DFT results

PBEsol on r²SCAN geometries gives one impact of a neutral 15 eV Ar atom on initially clean buckled-dimer Si(100)-p(2×2) with 13.5 F atoms added per nm² (impact along the surface normal, aimed at 0.1 Å from the centre of the broadest gap between the top-lying atoms, b = 1.44 Å relative to F 0.5 Å below the top and b = 0.89 Å relative to Si 3.5 Å below the top, slab at 0 K, at the peak of the force on the projectile) (remark: not checked against measurements; one trajectory, not a mean) a potential energy relative to the slab at rest and the projectile at infinity of 8.88 eV.

RPBE on r²SCAN geometries gives one impact of a neutral 50 eV Ne atom on bare monoclinic HfO2(-111) slab (0 K slab, normal-incidence trajectory whose line lies 0.80 Å from O 1.2 Å under the top and 1.59 Å from Hf 1.2 Å under the top, taken at the projectile's force maximum) (remark: not checked against measurements; one trajectory, not a mean) a potential energy relative to the slab at rest and the projectile at infinity of 18.23 eV.

RPBE on r²SCAN geometries gives one impact of a neutral 15 eV Ar atom on rearranged amorphous Si3N4 with F and NH (θ = 0°, impact point 0.1 Å from the uppermost Si atom, impact parameter 0.69 Å to an F at +0.6 Å and 0.10 Å to an Si at −0.8 Å relative to the top, Ts = 0 K, at the instant of maximum projectile force) (remark: not checked against measurements; one trajectory, not a mean; a learned potential made the glass) a potential energy relative to the slab at rest and the projectile at infinity of 5.33 eV.

r²SCAN+rVV10 on r²SCAN geometries predicts that one impact of a neutral 25 eV He atom on adsorbate-free W(100) (at normal incidence, lateral offsets 0.55 Å from W at the top and 1.49 Å from W 1.5 Å down from the top, surface at 0 K, at F_max on the projectile) (remark: not checked against measurements; one trajectory, not a mean) has a potential energy relative to the slab at rest and the projectile at infinity of 18.49 eV.

RPBE on r²SCAN geometries gives one impact of a neutral 25 eV Ar atom on α-quartz SiO2(0001) with 9.7 geminal silanols per nm², after adding 2.8 HCl per nm² (incident along the normal, on a line that passes 1.88 Å from Cl 2.1 Å above the top and 0.48 Å from H 0.6 Å above the top, slab at 0 K, at the moment of the greatest force on the projectile) (remark: not checked against measurements; one trajectory, not a mean) a potential energy relative to the slab at rest and the projectile at infinity of 8.40 eV.